Compound & Symmetry & System & Functional & Remark & Result \\
\hline
Sn$_{2}$RhNiLa & P4/nmm & under biaxial strain of -3% in the (001) plane & GGA-PBEsol & doubtful & DOS within ~0.2 eV of E$_{F}$ 0.532 states/eV per atom \\
TaNb$_{11}$ & Cmmm & 9 GPa & r²SCAN & - & cell length c 6.504 Å; crystallographic density D$_{x}$ 9.677 g/cm³; average nearest-neighbor distance 2.797 Å; relative volume change -4.571 % \\
C$_{2}$H$_{6}$Br$_{2}$SSe & P2$_{1}$/c & 1.5 GPa & rVV10 & - & frequency of the lowest Γ-point optical mode (negative values denote imaginary frequencies) 20.74 cm-1 \\
Fe$_{3}$Cr & Pmmn & - & GGA-PBEsol & - & mean atomic volume 10.1 Å³/atom \\
HfMoS2Te2 & P3m1 & - & HSE06+D3(BJ) & - & calculated E$_{gap}$ 0.00 eV \\
NbScO$_{4}$ & Cmmm & -0.8% [100] uniaxial strain & SevenNet-l3i5 (machine-learned potential) & - & mean atomic volume 12.2 Å³/atom \\
Tl$_{2}$SrBaI$_{6}$ & R3 & uniaxial [0001] strain of +4.5%, laterally clamped & r²SCAN & - & electron band mass 1.10 m₀ \\
InLa$_{2}$O$_{2}$ & I4/mmm & - & r²SCAN & - & DOS within ~0.2 eV of E$_{F}$ 0.934 states/eV per atom \\